crystal, case, method, remark, final-state (screening) part of the Zn 2p3/2 shift (relative to the substrate's own line) [eV]
hydroxylated wz-ZnO(0001) (5.6 μ-OH nm⁻²), "surface Zn atom (bonded to 4 O; 1.3 Å below the adsorbate-free surface's top heavy atom; one of 3 alike) beside intact adsorbed Hf(NMe2)4, surface coverage 0.92 nm⁻²", r²SCAN ΔSCF on r²SCAN+rVV10 geometries, "its lab check passed, but had no case like this; the slab has an unscreened polarization field; a bond of the surface opens; less sure, as electrons probably drifted into a level that the hole pulls down", 0.18